crystal	space group	case	measured	functional	remark	result
CaWO4	P2/c	-	-	r2SCAN	-	elongation of the equilibrium crystal shape 1.35; flatness of the minimum-surface-energy crystal shape 1.44; largest {hkl} Wulff area fraction 33 %; Wulff-averaged surface energy 0.55 J/m²; formation energy at a particle size of 5 nm -2.782 eV atom⁻¹; ECS sphericity 0.86
KV4S8(20-25) surface	R3m	alt. termination	-	r2SCAN	-	surface energy 0.2 J/m²
Bi2Te3	P-3m1	neutral Bi-site vacancy, under bismuth-rich conditions	-	r2SCAN+rVV10	-	E_form 2.5 eV
CaPb3W4O16	P-4	-	-	r2SCAN	-	formation energy from the elements -2.3 eV atom⁻¹
Ca3Ni2V(P2O7)3	P-1	-	-	r2SCAN+U	the magnetic order is undecided	total magnetic moment per atom 0.0 Bohr magnetons per atom
CoSbSe	P213	-	CoSbSe (marcasite type, Pnnm): density 7.68 g/cm³ (298 K, X-ray density)	r2SCAN+rVV10	-	ρ_calc 8.06 g/cc; E_hull (compound itself excluded from the hull) 20 meV per atom; cohesive energy of the solid 3.80 eV atom⁻¹
Sr3RhSn3	C2/m	-	-	r2SCAN	-	modulus of rigidity (G) 22 GPa; elastic modulus (E) 57 GPa
Ag8HfNb7O24	R3	-	-	r2SCAN	-	ρ_calc 7.00 g/cc; E_hull (compound itself excluded from the hull) 37 meV per atom; cohesive energy of the solid 5.65 eV atom⁻¹; electronic density of states at the Fermi level N(EF) 0.43 per eV per atom
beta-brass (CuZn)	-	(111) surface	-	r2SCAN	-	work function Φ 4.5 eV
Zn16Al15Ge2As15S16	R3m	-	-	r2SCANh	-	volume per atom 21 A^3/atom
TiB2	I41/amd	-	TiB2 (P6/mmm): density 4.5 g/cm³ (pore-free), cohesive energy 435 kcal/mol (298 K)	r2SCAN	-	ρ_calc 4.55 g/cc; E_hull (compound itself excluded from the hull) 22 meV per atom; cohesive energy of the solid 6.78 eV atom⁻¹; electronic density of states at the Fermi level N(EF) 0.05 per eV per atom
NdZnAsO	R-3m	-	-	r2SCAN	-	volume per atom 19 A^3/atom
Ca3WO6(001) surface	P21/c	-	-	r2SCAN+rVV10	from the mean of two faces 1.0 eV apart; about 0.8 eV more on a face of like energy	ionisation potential from a semi-local functional 5.85 eV; semi-local DFT electron affinity (EA) 2.22 eV
CoO2	R-3m	-	-	r2SCAN+U+rVV10	-	ρ_calc 5.07 g/cc; E_hull (compound itself excluded from the hull) 200 meV per atom
ZrNi4Ag	F-43m	-	-	r2SCAN	the magnetic order is undecided	total magnetic moment per atom 0.0 Bohr magnetons per atom
TiO(SO4)	P4/n	-	-	r2SCAN+U	-	total magnetic moment per atom 0.0 Bohr magnetons per atom